Calculated properties

| Formula | Symmetry | System | Functional | Remark | ¹⁷O NQCC [MHz] | net unpaired spin inside the atomic Voronoi polyhedron [electrons] |
|---|---|---|---|---|---|---|
| ferroelectric orthorhombic hafnium oxide | - | W_Hf defect, charge 0, spin 1, about C1 symmetry, nucleus: O with 1 W at 2.09 Å and 3 Hf at 2.13 to 2.25 Å, 2.09 Å from the atom with the most spin | r2SCAN on HSE06 geometries | the electron may be partly the host's own | -2.68 | 0.060 |
| monoclinic zirconia | - | Nb_Zr-La_Zr, charge -1, spin 1/2, about C1 symmetry, nucleus: O with 1 Nb at 2.15 Å and 3 Zr at 2.16 to 2.27 Å, 2.15 Å from the atom with the most spin | r2SCAN on HSE06 geometries | - | -0.96 | 0.026 |
| alpha-Al2O3 | R-3c | Ca on Al's site next to interstitial Cu, charge +1, spin 1/2, about C1 symmetry, nucleus: O with 1 Cu at 1.86 Å, 3 Al at 1.87 to 2.08 Å and 1 Ca at 2.31 Å, 1.86 Å from the atom with the most spin | r2SCAN on HSE06 geometries | - | -2.99 | 0.127 |
| ordered Hf0.5Zr0.5O2 | Pc, No. 7 | Ta_Hf-Ga_Hf, polar orthorhombic phase, Hf and Zr in alternate (001) planes, charge +1, spin 1/2, about C1 symmetry, nucleus: O with 1 Ga at 2.02 Å, 1 Zr at 2.35 Å and 1 Hf at 2.37 Å, with the most spin | r2SCAN on HSE06 geometries | a lower, rearranged state exists | -11.1 | 0.718 |